Within HSE06 ΔSCF on r2SCAN+rVV10 geometries, a C atom (in C2H7O2Si; bonded to 3 H and Si) of the adsorbed product of the step O-SiMe(OMe)2* + H2O → O-SiMe(OH)(OMe)* + MeOH (earlier: SiMe(OMe)3 binds at O-H and loses OMe as MeOH) on amorphous SiO2 surface at a coverage of 4.1 OH per nm² (areal coverage of 0.69 per square nanometer) (remark: its lab check passed, but had no case like this; one small patch, and a learned potential made the glass; the surface is metastable, as it has a lower form; the product may have lower forms) is found to have a core-level C 1s binding energy (from the vacuum level of the adsorbate-free surface, calibrated to one measured line) of 290.13 eV. Within PBEsol ΔSCF on r2SCAN+rVV10 geometries, a C atom (in C12H29N3Ta; bonded to N and 3 C) of the adsorbed product of the step O-H* + Ta(NtBu)(NEt2)3 → O-Ta(NtBu)(NEt2)2* + HNEt2 on amorphous InGaZnO4 surface at a coverage of 6.9 OH per nm² (areal coverage of 0.86 per square nanometer) (remark: its lab check passed, but had no case like this; one small patch, and a learned potential made the glass; the surface is metastable, as it has a lower form; the product may have lower forms) is found to have a core-level C 1s binding energy (from the vacuum level of the adsorbate-free surface, calibrated to one measured line) of 290.38 eV. A C atom (in C2CoNO3; bonded to O and Co) of reacted Co(CO)3(NO) (split into C2CoNO3 (on Ir) and CO (on Ir)) on bare Ir(111) (coverage 0.98 per nm²) was studied in PBEsol ΔSCF on r2SCAN+rVV10 geometries (remark: its lab check passed, but had no case like this; other products may be lower), where its core-level C 1s binding energy (from the Fermi level, calibrated to one measured line) equals 285.59 eV. Within r2SCAN ΔSCF on r2SCAN+rVV10 geometries, a C atom (bonded to 3 H and Al; one of 2 alike) of intact adsorbed AlMe2(OiPr) on (0001) surface of β-Si3N4 with 6.0 F/nm² and 6.0 NH/nm² (areal coverage of 0.67 per square nanometer) (remark: its lab check passed, but had no case like this; at best metastable, as a reacted form is lower) is found to have a core-level C 1s binding energy (from the vacuum level of the adsorbate-free surface, calibrated to one measured line) of 288.38 eV. A C atom (bonded to 3 F and C; C-F 1.33 to 1.37 Å, C-C 1.53 Å) of intact adsorbed hexafluoroacetylacetone (enol) on hydroxylated monoclinic HfO2(001), with 7.6 bridging OH per nm² (coverage 0.95 per nm²) was studied in HSE06 ΔSCF on r2SCAN+rVV10 geometries (remark: its lab check passed, but had no case like this; at best metastable, as a reacted form is lower), where its core-level C 1s binding energy (from the vacuum level of the adsorbate-free surface, calibrated to one measured line) equals 297.54 eV. A C atom (bonded to O and 2 C; one of 2 alike) of intact adsorbed hexafluoroacetylacetone (enol) on amorphous Al2O3 surface with F at an areal density of 7.2 atoms/nm² (areal coverage of 0.90 per square nanometer) was studied in PBEsol ΔSCF on r2SCAN+rVV10 geometries (remark: its lab check passed, but had no case like this; one small patch, and a learned potential made the glass; the surface is metastable, as it has a lower form; less sure, as electrons probably drifted into a level that the hole pulls down), where its core-level C 1s binding energy (from the vacuum level of the adsorbate-free surface, calibrated to one measured line) equals 294.26 eV. A C atom (in C2H5; bonded to 2 H and C, and to Zn of the surface) of reacted ZnEt2 (split into C2H5Zn (on O) and C2H5 (on Zn)) on hydroxylated wurtzite ZnO(0001), with 5.6 bridging OH per nm² (coverage 0.92 per nm²) was studied in HSE06 ΔSCF on r2SCAN+rVV10 geometries (remark: its lab check passed, but had no case like this; the slab has an unscreened polarization field; the slab's own field lowers the top's lines by roughly 0.2 eV against the substrate's; other products may be lower), where its core-level C 1s binding energy (from the vacuum level of the adsorbate-free surface, calibrated to one measured line) equals 286.39 eV. Within PBEsol ΔSCF on r2SCAN+rVV10 geometries, a C atom (bonded to O and 2 C; one of 2 alike) of intact adsorbed acetylacetone (enol) on bare, unpassivated (101) surface of the anatase polymorph of TiO2 (areal coverage of 0.86 per square nanometer) (remark: less sure, as electrons probably drifted into a level that the hole pulls down) is found to have a core-level C 1s binding energy (from the vacuum level of the adsorbate-free surface, calibrated to one measured line) of 293.03 eV. A C atom (bonded to 2 H, C and Si) of intact adsorbed Si(nPr)(OMe)3 on monoclinic ZrO2(-111) hydroxylated to 4.5 bridged OH groups/nm² (areal coverage of 0.75 per square nanometer) was studied in HSE06 ΔSCF on r2SCAN+rVV10 geometries (remark: its lab check passed, but had no case like this; a bond of the surface opens), where its core-level C 1s binding energy (from the vacuum level of the adsorbate-free surface, calibrated to one measured line) equals 289.26 eV. A C atom (in C4H11NSi; bonded to 2 H, N and C, and to Mo of the surface) of reacted SiH3(NEt2) (split into C4H11NSi (on Mo) and 2 × H (on Mo)) on bare Mo(110) (coverage 0.89 per nm²) was studied in r2SCAN ΔSCF on r2SCAN+rVV10 geometries (remark: its lab check passed, but had no case like this; other products may be lower), where its core-level C 1s binding energy (from the Fermi level, calibrated to one measured line) equals 286.06 eV. Within r2SCAN ΔSCF on r2SCAN+rVV10 geometries, a C atom (in C6H14NSi; bonded to 3 H and C; one of 4 alike) of reacted SiH3(NiPr2) (split into C6H14NSi (on Pt) and 3 × H (on Pt)) on clean Pt(111) (areal coverage of 0.94 per square nanometer) (remark: its lab check passed, but had no case like this; other products may be lower) is found to have a core-level C 1s binding energy (from the Fermi level, calibrated to one measured line) of 284.30 eV. A C atom (bonded to H, 2 C and O) of intact adsorbed iPrOH on clean Ta(110) (areal coverage of 0.81 per square nanometer) was studied in PBEsol ΔSCF on r2SCAN+rVV10 geometries (remark: at best metastable, as a reacted form is lower), where its core-level C 1s binding energy (from the Fermi level, calibrated to one measured line) equals 286.60 eV. Within r2SCAN ΔSCF on r2SCAN+rVV10 geometries, a C atom (bonded to 3 H and C; one of 3 alike) of intact adsorbed dicobalt hexacarbonyl tert-butylacetylene on uncovered, distorted (100) face of TaN in its cubic phase (areal coverage of 0.65 per square nanometer) (remark: its lab check passed, but had no case like this; the thin slab distorts; the surface is metastable, as it has a lower form; a lower magnetic state wasn't used; partly dissociated, with a bond stretched by over 18%; the slab is probably too thin, so it may be 0.4 eV off; the hole is probably overscreened in this small cell; a charge-transfer final state, so the main line may lie higher) is found to have a core-level C 1s binding energy (from the Fermi level, calibrated to one measured line) of 284.68 eV. Within RPBE ΔSCF on r2SCAN+rVV10 geometries, a C atom (bonded to H and 2 C, and to 3 Co of the surface) of intact adsorbed Pt(MeCp)Me3 on clean Co(0001) (areal coverage of 1.19 per square nanometer) (remark: its lab check passed, but had no case like this; at best metastable, as a reacted form is lower) is found to have a core-level C 1s binding energy (from the Fermi level, calibrated to one measured line) of 285.30 eV. A C atom (in a molecule with no bond to the surface; bonded to 2 H, C and Ga; one of 3 alike) of intact adsorbed GaEt3 on Ru(0001) slab with H adatoms in threefold fcc sites at full monolayer coverage (areal coverage of 0.99 per square nanometer) was studied in r2SCAN ΔSCF on r2SCAN+rVV10 geometries (remark: its lab check passed, but had no case like this), where its core-level C 1s binding energy (from the Fermi level, calibrated to one measured line) equals 283.08 eV. Within r2SCAN ΔSCF on r2SCAN+rVV10 geometries, a C atom (bonded to 3 H and C) of intact adsorbed BuSH on clean Ge(100)-p(2×2) surface with asymmetric dimers (areal coverage of 0.78 per square nanometer) (remark: its lab check passed, but had no case like this) is found to have a core-level C 1s binding energy (from the vacuum level of the adsorbate-free surface, calibrated to one measured line) of 289.61 eV.